{"compound": "SiO2 layer on Si0.75Ge0.25(110) strained to match silicon in-plane", "system": "Si dangling bond (backed by three Si, a centre of the Pb family) with added O near the interface, located in Si0.75Ge0.25, interface 2 at a distance of 0.8 Å", "method": "TASK", "remark": "one site in one model; shallow levels aren't counted; a lower structure may be missing; the passivant also bonds to other atoms; the defect moves or rebonds away from this site", "stable charge state at the VBM of Si0.75Ge0.25 [e]": 1, "equilibrium charge state with E_F at the conduction band edge of Si0.75Ge0.25 [e]": 0.00}